Computed values

With r2SCAN+U, we obtain for Cu3LaSr2O6 (P4/mmm) a main component V_zz of the EFG tensor at Sr of 5.96 ×10²¹ V/m², a η_Q(Sr) of 0.00, a magnitude of the Sr quadrupole coupling constant of 44.0 MHz, a frequency of the uppermost Sr NQR line of 7.33 MHz, a main component V_zz of the EFG tensor at La of -14.4 ×10²¹ V/m² and a η_Q(La) of 0.00.